r2SCAN+rVV10 run on t-ZrO₂ (space group P42/nmc) with uncompensated vacancies on 3.12% of the O sublattice, epitaxially matched to polar-phase (111) at +2% in-plane biaxial strain, oriented to minimize its own energy, Zr₃₂O₆₂ cell finished: average bond length lav of Zr = 2.150 Å, average bond length lav of O = 2.149 Å